Calculated properties

At the HSE06-D3(BJ) level, the band of the Si-O stretch of OH bonded to Si (mixed with the motion of the slab's own bonds; one mode per cell) at the reacting site before the step O-HfBr3* + H2S → O-HfBr2(SH)* + HBr (earlier: HfBr4 binds at O-H and loses Br as HBr) on α-cristobalite SiO2(101) with 4.9 single silanols per nm² (1.6 nm² cell) (remark: not checked against measurements) shows an infrared intensity (per cell, field normal to the surface) of 14 km/mol.